Calculated properties

Ta_Co defect 0.9 Å beneath the Co/Si-terminated (100) surface of CoSi
functional: rev-vdW-DF2
remark: this method missed its lab check on pure metals
seg. energy (ref. like site at depth 4.3 Å, negative favors this site): -1.67 eV

fluorinated α-Al2O3(0001), with 15.3 bridging F per nm², etch step *AlF3 + *O + HF(g) + H2O(g) → *AlF3-F + *O-H + H2O(g) (HF splitting its H-F bond over AlF3 and O, with H2O as the proton's relay), 1.37 nm² cell
functional: r²SCAN+rVV10
E_HOMO − E_vac of the slab before reaction: -9.32 eV
slab LUMO energy vs. vacuum before the reaction step: -1.61 eV

GeH₂(OH)-SnH₃ (solvent: water), before any attack on the bond shown by the dash
functional: B3LYP-D4/C-PCM
r(Ge–Sn_leaving): 2.619 Å

hexagonal La2O3 in P-3m1, Gd on La's site
functional: HSE06
remark: the carriers may be the host's own
emission linewidth at room temperature for hole capture by the -1 charge state: 0.58 eV

L12 scandium trialuminide, Ga atom occupying a Sc lattice site
functional: RPBE
remark: not checked against measurements
relaxation volume: 2.5 Å^3
formation energy sensitivity to equibiaxial tensile strain in the (001) plane, ∂E_form/∂ε: -20 meV/%
∂E_form/∂ε for [100] uniaxial loading with free lateral relaxation, tensile strain positive: -8 meV/%

rocksalt-structured AlN with substitutional Yb at a cation fraction of 8.33%, stress-free, one quasi-random Al44Yb4N48 cell
functional: r²SCAN+rVV10
remark: not checked against measurements
a-axis lattice constant: 4.119 Å

[Ga(C₂H₆O₇P₂)(H₂O)₄]+ (solvent: water), octahedral, singlet, ligand bound by 2 phosphoryl O, protonated at alcohol O and phosphoryl O ×2; ligand, in any protonation state: 1-hydroxyethane-1,1-diphosphonate
functional: ωB97M-V/SMD//B3LYP-D4 with 12 explicit outer waters
summed IAO partial charge of the outer waters: 0.58 e

(101̄5) twin–matrix interface in TaN (structure type WC)
functional: r²SCAN + Landauer transport
remark: this method missed its lab check on pure metals' clean boundaries; sensitive to the cell, as the crystal has few channels; may not be converged
specific resistance (resistance × area): 76.8 fΩ m²
mean electron reflectance: 64.8 %
Landauer conductance per unit cross-sectional area: 0.008439 ×10¹⁵ S/m²

gaseous LaCp2(SH)
functional: PBE0-D3(BJ)
permanent dipole moment: 3.89 D
ε_HOMO: -6.49 eV
theoretical frontier orbital energy gap: 4.90 eV
ZPE correction to the electronic energy: 460.0 kJ/mol
standard molar entropy at 298 K: 489 J/(mol K)
harmonic vibrational frequency of the most intense IR band: 790 1/cm

the gas-phase dissociative ionization e⁻ + AcOMe → CH3C(O)OCH2⁺ + H + 2 e⁻, parent molecule: methyl acetate
functional: B2GP-PLYP-D3(BJ)//ωB97X-D3(BJ)
remark: this method's mean absolute error is over its lab check's limit
minimum energy thermochemically required for the reaction at 0 K: 11.23 eV

3-layer stack of BN in Ab Ca Ab stacking, sites lettered from the bottom, anions in capitals, in an applied vertical field D/ε0, positive upward, atoms held fixed, steps are vacuum above minus below, without the applied field's own drop
functional: LDA
remark: not checked against measurements
potential step under an external out-of-plane electric field of 2 V/nm: 1249.7 mV

bare (001) surface of monoclinic HfO₂, surface Hf atom (bonded to 6 O; 0.9 Å below the adsorbate-free surface's top heavy atom) beside reacted SiMe3Cl (split into C3H9Si (on O) and Cl (on Hf)), coverage 0.95 per nm²
functional: r²SCAN on r²SCAN+rVV10 geometries
remark: the surface is metastable, as it has a lower form; other products may be lower
net Bader charge of the hafnium atom in the ground state: 2.64 e
atoms-in-molecules (AIM) charge on Hf with the core vacancy present and its charge counted: 2.77 e

F⁻ formation from gaseous MoSF₂ by electron-induced ion-pair dissociation, leaving MoSF⁺
functional: PBE0-D3(BJ)//ωB97X-D3(BJ)
remark: not checked against measurements
minimum energy thermochemically required for the reaction at 0 K: 10.48 eV

amorphous oxide of In and Zn in the atomic ratio 1:2, O atom (bonded to 3 Zn at 1.85 to 1.94 Å), defect-free, quenched sample 2
functional: LAK on r²SCAN geometries
remark: such values missed their lab check; a learned potential made the glass
¹⁷O QCC (C_Q): 4.40 MHz

aqueous cleavage of the Si-F bond of Si(OSiH3)3-F (a cluster model of fluorinated SiO2) by HO2⁻ (keeping its O-O bond), 3 further explicit waters, etchant at 1 mol/L, associative path
functional: ωB97M-V/SMD//B3LYP-D4
remark: this method missed its lab check
ΔG‡(25 °C, largest rise from reactants or any earlier minimum): 26.7 kJ/mol
log10 of the pseudo-first-order Eyring rate constant per bond in s⁻¹ at 25 °C and 1 mol/L etchant: 8.1

isolated S⁰–Ca⁰ atom pair, lowest electronic state found
functional: scalar-relativistic r²SCAN
highest occupied molecular orbital (HOMO) energy at r = 0.15 Å: -5.25 eV
highest occupied molecular orbital (HOMO) energy at r = 0.2 Å: -4.81 eV
highest occupied molecular orbital (HOMO) energy at r = 0.25 Å: -4.06 eV
highest occupied molecular orbital (HOMO) energy at r = 0.3 Å: -3.08 eV
highest occupied molecular orbital (HOMO) energy at r = 0.35 Å: -2.07 eV
highest occupied molecular orbital (HOMO) energy at r = 0.4 Å: -2.18 eV

aqueous oxidation of the Si-H bond of Si(NH2)3-H (a cluster model of hydrogen-rich nitride or polysilazane) by peracetic acid, 3 further explicit waters, etchant at 1 mol/L, multistep oxidation
functional: ωB97M-V/C-PCM//B3LYP-D4
remark: this method missed its lab check; the vibrations don't confirm a saddle
ΔG‡(TS1) vs. separated reactants (Si–O formation, 25 °C): 28.3 kJ/mol

PtBr₂⁻ + CO channel of dissociative attachment to PtBr₂(CO) in the gas phase
functional: r²SCAN-D4//ωB97X-D3(BJ)
remark: not checked against measurements
minimum energy thermochemically required for the reaction at 0 K: -1.43 eV

gas-phase dissociative ionization e⁻ + InMe2(SiH3) → InMe2 + SiH3⁺ + 2 e⁻
functional: B2GP-PLYP-D3(BJ)//ωB97X-D3(BJ)
remark: not checked against measurements
minimum energy thermochemically required for the reaction at 0 K: 10.67 eV

wurtzite aluminum nitride in P6₃mc, B–C complex (B_{Al}–C_{N}), in its lowest form at each charge
functional: r2SCAN
remark: not checked against measurements
lowest eigenvalue of the elastic dipole tensor in charge state 0 (positive for lattice expansion): -11.8 eV
second-largest principal component of the elastic dipole tensor for charge state 0 (positive if the defect expands the lattice): -7.0 eV
largest principal value of the elastic dipole tensor in charge state 0 (positive for lattice expansion): -5.5 eV

tungsten (W) in Im3̄m, Ge solute substituting for W at the screw dislocation with Burgers vector 1/2⟨111⟩, Burgers vector 1/2⟨111⟩, line along ⟨111⟩, one defect per 8.2 Å of line
functional: RPBE on PBEsol geometries
remark: the same calculation in r2SCAN missed its lab check
binding energy to the dislocation (positive = attractive): 0.90 eV

amorphous In-Ga oxide (In:Ga = 1:1), In atom (neighbours O at 2.05, 2.05, 2.10, 2.19 and 2.58 Å; nearest metal Ga at 3.18 Å; 4.23 Å from the defect) at an O vacancy (charge +1; the missing O was bonded to 3 In and 1 Ga; nearest metals In at 1.9 Å, In at 2.1 Å, Ga at 2.4 Å, In at 2.6 Å and In at 3.8 Å)
functional: r2SCAN
remark: a learned potential made the glass; this form is never the stable one in HSE06
s-like net spin within the atom's PAW radius: 0.003 electrons
p-projected spin density integrated over the atomic PAW sphere: 0.004 electrons
d-orbital spin population in the atom's PAW sphere: 0.001 electrons

bare (111)-oriented iridium surface, surface Ir atom (bonded to 9 Ir, and to F of the adsorbate; level with the adsorbate-free surface's top heavy atom; one of 3 alike) beside intact adsorbed MoF6, coverage 0.98 per nm²
functional: RPBE ΔSCF on r²SCAN+rVV10 geometries
remark: its lab check passed, but had no case like this; partly dissociated, with a bond stretched by over 18%
iridium 4f7/2 electron binding energy below the Fermi level after calibration against a single experimental peak: 60.69 eV
Ir 4f7/2 CLS relative to the substrate component: -0.12 eV

aqueous Si(OH)₃-OSiF₃ + HF reaction (Si–O cleavage, SiO₂ cluster model), 3 further explicit waters, etchant at 1 mol/L, associative path
functional: LC-ωPBE-D3(BJ)/SMD//B3LYP-D4
remark: this method missed its lab check
G(reactant complex) − G(separated reactants) at 25 °C: 19.5 kJ/mol
Gibbs activation energy ΔG‡ of TS1 measured from the separate reactants (2 H transfers with formation of the Si-F bond, 25 °C): 42.9 kJ/mol
Gibbs free energy change for forming the intermediate adduct from the separated reactants at 25 °C: 21.6 kJ/mol
Gibbs free energy of TS2 (Si–O bond cleavage with H transfer) relative to the separated reactants at 25 °C: 47.1 kJ/mol
relative Gibbs energy of the post-reaction complex (25 °C, separated reactants as zero): 8.6 kJ/mol

Dy-doped, O-deficient tetragonal ZrO₂ (P42/nmc) with Dy on 18.8% of cation sites and compensating vacancies on 4.69% of O sites, stress-free, one quasi-random Zr26Dy6O61 cell
functional: HSE06
remark: the same calculation in r2SCAN+rVV10 missed its lab check; the tetragonal cell is distorted, and is tetragonal only on average; nearer to cubic than to tetragonal
tr(ε^S)/3 (static, relative): 32.0
smallest principal static relative permittivity, strain-clamped: 28.8
middle eigenvalue of the static dielectric tensor at fixed strain: 33.0
highest principal static k value at fixed strain: 34.1

hydroxylated monoclinic ZrO₂ (1̄11) surface with a bridging OH density of 4.5 nm⁻², reaction MoCl5 → MoCl4* + Cl* at a full inhibitor layer of acetylacetone (enol) (bound by Hacac + OH* → C5H7O2* + H2O; 3.0 per nm²), less one molecule per cell,, 1.33 nm² cell, gas at 10 Pa
functional: transition-state theory on r²SCAN+rVV10
remark: not checked against measurements; an unconfirmed saddle; the product can fall back, so it assumes a further step that takes 1 s; the reference layer relaxed to a lower form; with estimated vibrations
log10 of net reaction events per site per second at 250 °C, disregarding competing reactions: 3.8
log10 of net reaction events per site per second at 400 °C, disregarding competing reactions: 0.1
log10 of net reaction events per site per second at 550 °C, disregarding competing reactions: -2.5

dissociative electron capture by CH₂FCHF₂ in the gas phase giving CHF₂ + CH₂F⁻, parent molecule: 1,1,2-trifluoroethane
functional: PBE0-D3(BJ)//ωB97X-D3(BJ)
remark: not checked against measurements
minimum energy thermochemically required for the reaction at 0 K: 3.80 eV

Σ57 (871)[-111] symmetric tilt grain boundary in fcc Al
functional: RPBE
remark: the same calculation in r2SCAN missed its lab check; may depend on the cell's size
grain boundary energy per unit area: 0.346 J/m^2

am-Ga₂O₃, O atom (bonded to 3 Ga; 2.67 Å from the defect) at an O vacancy holding one H (charge +1; as H on metal; the missing O was bonded to 4 Ga; nearest metals Ga at 1.8 Å, Ga at 2.1 Å, Ga at 2.2 Å, Ga at 2.3 Å and Ga at 3.4 Å)
functional: LAK on r²SCAN geometries
remark: such values missed their lab check; a learned potential made the glass
¹⁷O QCC (C_Q): 4.14 MHz

SiO₂/Si(110), interstitial H (charge +1; 1.2 Å into the amorphous SiO2 from the interface; nearest its centre are H at 0.0 Å, O at 1.0 Å and Si at 2.3 Å) in a stack
functional: PBEsol on HSE06 geometries
remark: atoms' shifts narrowly missed their lab check; one small model of the interface
initial-state shift in the 1s binding energy of one oxygen atom caused by the defect centered 1.0 Å away: 2.91 eV
initial-state shift in the 2p binding energy of one silicon atom caused by the defect centered 2.3 Å away: 1.26 eV
defect-induced O 1s core-level binding energy shift (initial-state approximation, single atom at 2.5 Å from the defect centre, lower-valued of 2 groups there): 0.60 eV
initial-state ΔBE(O 1s) due to the defect (single atom, higher ΔBE of 2 site types 2.5 Å from defect center): 0.71 eV
initial-state shift in the 2p binding energy of one silicon atom caused by the defect centered 2.5 Å away: 0.92 eV
initial-state shift in the 1s binding energy of one oxygen atom caused by the defect centered 2.6 Å away: 0.55 eV

C dangling bond (backed by three C, a C on a Si site of the top layer) with added Cl near the interface of SiO2 on the polar faces of 4H-SiC (model 4), 1.1 Å into the 4H-SiC from interface 1, the Si face, (0001), of 4H-SiC against SiO2
functional: HISS
remark: one site in one model; shallow levels aren't counted; a lower structure may be missing
charge state stable throughout the bandgap of 4H-SiC: 0.00 e

clean NiAl(110) surface, N atom (bonded to 2 H and C, and to Al of the surface) of intact adsorbed MeNH2, coverage 1.08 per nm²
functional: PBEsol ΔSCF on r²SCAN+rVV10 geometries
remark: not checked against measurements
core-level N 1s binding-energy shift (relative to N bonded to 2 H and C in gaseous MeNH2, after adding the adsorbate-free surface's work function): -0.01 eV